Calculated properties

DFT-r2SCAN gives MgZrCuZn (F-43m) a volume of 16.7 Å³/atom.

DFT-r2SCAN gives potassium fluoroselenite (#11) (uniaxial [100] strain of -0.8%) a volume of 18.3 Å³/atom.

DFT-PBEsol gives Ba5SrO2S4 (C2/m) a volume of 26.8 Å³/atom.

PET-OMat-S (machine-learned potential) gives Hf5Cd (#123) a volume of 22.2 Å³/atom.

PET-OMAD-S (machine-learned potential) predicts that In5P2As2Sb (#8) has a volume of 28.2 Å³/atom.

DFT-r2SCAN predicts that Ga2Al3N5 (#160) (at a pressure of 6 GPa) has a volume of 10.5 Å³/atom.

DFT-PBEsol gives Mg6AuGa (#139) a volume of 19.9 Å³/atom.

HISS+SOC gives Ba2GaSbO6 (#225) a volume of 12.8 Å³/atom.

DFT-PBEsol gives ZnCd3S4 (#121) a volume of 23.2 Å³/atom.

DFT-HSE06 gives ScCo2BSi (#42) a volume of 11.5 Å³/atom.

PET-MAD-S 1.6 (machine-learned potential) predicts that Ra2LaMoO6 (Fm-3m) (-1.5% biaxial strain in the (001) plane) has a volume of 16.1 Å³/atom.

DFT-r2SCAN gives BaMgPd2 (#166) a volume of 25.2 Å³/atom.